Computed values

crystal & space group & case & functional & remark & result \\
\hline
LiAg2Zn & Fm-3m & - & DFT (PBE) & doubtful: the k-mesh, or the interpolation on it, may be too coarse & density of electronic states g(E) within roughly 0.4 eV on either side of the Fermi level 0.318 states/eV per atom \\
NbWSe4 (niobium tungsten selenide) & - & Nb-site Bi in a sheet, doped with 25% bismuth & GFN1-xTB (tight binding) & - & density of electronic states g(E) within roughly 0.4 eV on either side of the Fermi level 0.454 states/eV per atom \\
IrTe2 & P-3m1 & Sb substituting for Te, 1 in 18 & PBE+D3(BJ) & - & density of electronic states g(E) within roughly 0.4 eV on either side of the Fermi level 0.553 states/eV per atom \\
LaAl2Pb2 & P-3m1 & - & DFT (PBE) & - & density of electronic states g(E) within roughly 0.4 eV on either side of the Fermi level 0.486 states/eV per atom \\
cubic intermetallic Co3NiFe8 & #221 & - & r2SCAN meta-GGA & - & density of electronic states g(E) within roughly 0.4 eV on either side of the Fermi level 0.572 states/eV per atom; spin polarization near the Fermi level -52.09 %; maximum atom-resolved spin moment 2.982 μB \\
cubic intermetallic Ag3Bi & #221 & Bi-site Pb, 1/8 substitution & DFT-LDA & - & density of electronic states g(E) within roughly 0.4 eV on either side of the Fermi level 0.295 states/eV per atom \\
hexagonal Au3Ca3PSb2 & #174 & - & AM05 & - & density of electronic states g(E) within roughly 0.4 eV on either side of the Fermi level 0.139 states/eV per atom \\
orthorhombic TiIrO4 (titanium iridium oxide) & #65 & - & r2SCAN+rVV10 & - & density of electronic states g(E) within roughly 0.4 eV on either side of the Fermi level 0.350 states/eV per atom \\